Calculated properties

| crystal | space group | system | method | DOS within ~0.4 eV of E$_{F}$ [states/eV per atom] |
|---|---|---|---|---|
| In2Ga3Sb5 | F222 | S substituting for Sb (next to 4 Ga and 2 Sb), 1 in 15 | AM05 | 0.408 |